1. amorphous InGaZnO4 (cooled at 3 K/ps), 18 non-hydroxyl O atoms (those within 4 Å of the defect) at an O vacancy holding two H (charge +2; as one H on metal and a hydroxyl; the missing O was bonded to 3 In and 1 Zn; nearest metals In at 2.1 Å, In at 2.1 Å, In at 2.6 Å, Zn at 2.7 Å and Ga at 3.2 Å): r2SCAN meta-GGA (remark: not checked against measurements; a learned potential made the glass; without the cell's charged background, about 0.2 eV higher per unit of positive charge) average defect-induced change in the initial-state O 1s binding energy of the same atoms 0.24 eV